{"compound": "rhombohedral CoBO₃", "space_group": "R3̄c, No. 167", "system": "temp. 600 K", "method": "r²SCAN+U", "lattice thermal conductivity [W/m·K]": 29, "lattice thermal conductivity κ_pure of isotopically pure material [W/m·K]": 30, "phonon thermal conductivity for a grain size of 100 nm [W/m·K]": 19, "lattice thermal diffusivity [mm²/s]": 6.8, "CV [MJ/(m³ K)]": 4.35, "anharmonic phonon linewidth as a percentage of phonon frequency (weighted by heat capacity)": 1.1}
{"compound": "tetragonal SnCaBa", "space_group": "P4/nmm, No. 129", "system": "temp. 300 K", "method": "r2SCAN meta-GGA", "κ_lat (a axis) [W/m·K]": 2.3, "LTC along the b-axis [W/m·K]": 2.3, "lattice thermal conductivity along [001] [W/m·K]": 1.8}
{"compound": "hexagonal RhCuO₂", "space_group": "P6₃/mmc, No. 194", "system": "temp. 600 K", "method": "r2SCAN meta-GGA", "lattice thermal conductivity [W/m·K]": 34, "lattice thermal conductivity κ_pure of isotopically pure material [W/m·K]": 34, "phonon thermal conductivity for a grain size of 100 nm [W/m·K]": 20, "lattice thermal diffusivity [mm²/s]": 10, "CV [MJ/(m³ K)]": 3.26, "anharmonic phonon linewidth as a percentage of phonon frequency (weighted by heat capacity)": 1.0}
{"compound": "orthorhombic Hf₃O₃N₂", "space_group": "Cmcm, No. 63", "system": "temp. 300 K", "method": "r2SCAN meta-GGA", "lattice thermal conductivity [W/m·K]": 16, "lattice thermal conductivity κ_pure of isotopically pure material [W/m·K]": 16, "phonon thermal conductivity for a grain size of 100 nm [W/m·K]": 7.8, "lattice thermal diffusivity [mm²/s]": 7.0, "CV [MJ/(m³ K)]": 2.24, "anharmonic phonon linewidth as a percentage of phonon frequency (weighted by heat capacity)": 1.4}
{"compound": "monoclinic Y₃GdO₆", "space_group": "C2, No. 5", "system": "temp. 300 K", "method": "r2SCAN meta-GGA", "κ_lat (a axis) [W/m·K]": 9.4, "LTC along the b-axis [W/m·K]": 9.9, "lattice thermal conductivity along [001] [W/m·K]": 9.7}
{"compound": "rhombohedral YLaBa₃S₆", "space_group": "R3̄c, No. 167", "system": "temp. 600 K", "method": "r²SCAN+rVV10", "κ_lat (a axis) [W/m·K]": 0.79, "LTC along the b-axis [W/m·K]": 0.79, "lattice thermal conductivity along [001] [W/m·K]": 1.3}
{"compound": "monoclinic UBa₂K₃S₆", "space_group": "C2/m, No. 12", "system": "temp. 300 K", "method": "r²SCAN+rVV10", "κ_lat (a axis) [W/m·K]": 2.1, "LTC along the b-axis [W/m·K]": 1.8, "lattice thermal conductivity along [001] [W/m·K]": 1.3}
{"compound": "orthorhombic Pt₂PdCaO₆", "space_group": "Cmmm, No. 65", "system": "temp. 300 K", "method": "r2SCAN meta-GGA", "lattice thermal conductivity [W/m·K]": 45, "lattice thermal conductivity κ_pure of isotopically pure material [W/m·K]": 46, "phonon thermal conductivity for a grain size of 100 nm [W/m·K]": 18, "lattice thermal diffusivity [mm²/s]": 17, "CV [MJ/(m³ K)]": 2.58, "anharmonic phonon linewidth as a percentage of phonon frequency (weighted by heat capacity)": 0.54}